{"formula": "MnHfF6", "sg": "R-3", "xc": "CHGNet 0.3.0 (machine-learned potential)", "average volume per atom [A^3/atom]": 17}
{"formula": "TaCo2Al5", "sg": "I4/mmm", "case": "(100) surface, 5.8 Å film", "xc": "r2SCAN+rVV10", "WF [eV]": 4.7}
{"formula": "RbKCd2As2(11-20) surface", "sg": "P-3m1", "case": "6.8 Å film", "xc": "HISS", "ionization potential [eV]": 4.3}
{"formula": "Zn3S2Se(10-10) surface", "sg": "P31m", "case": "11.5 Å film", "xc": "DFT (PBEsol)", "surface energy [J/m^2]": 0.4}